DFT results

At the r2SCAN level, Al2Pd9Hf (P4/mmm) shows an absolute value of eQV_zz/h at the aluminum nucleus of 0.145 MHz and a highest pure quadrupole resonance frequency of aluminum of 0.044 MHz.

At the r2SCAN level, ZnGa3Al (P-1) shows an absolute value of eQV_zz/h at the aluminum nucleus of 6.22 MHz and a highest pure quadrupole resonance frequency of aluminum of 1.85 MHz.

At the r2SCAN level, Zr2AsPS2 (Imm2) shows an absolute value of eQV_zz/h at the sulfur nucleus of 2.19 MHz and a highest pure quadrupole resonance frequency of sulfur of 1.15 MHz.

According to r2SCAN, BiTi2Zr (Cmcm) has an absolute value of eQV_zz/h at the bismuth nucleus of 62.7 MHz and a highest pure quadrupole resonance frequency of bismuth of 10.4 MHz.